DFT results

Calculations on huntite-type YbAB with DFT (r2SCAN) yield a shear modulus of 82.5 GPa, an E of 218 GPa, a Poisson ratio of 0.32, a theoretical density of 4.55 g/cm³, a bulk modulus of 196 GPa and a universal elastic anisotropy (A_U) of 1.3. Experiment gives it a density of 4.574 g/cm³ (single crystal, X-ray density, X-ray diffraction).

With r2SCAN+rVV10, we obtain for Rb3SeI (space group Pnma) an average Bader charge of Rb of 0.78 e, an average Bader charge of Se of -1.51 e and an average Bader charge of I of -0.83 e.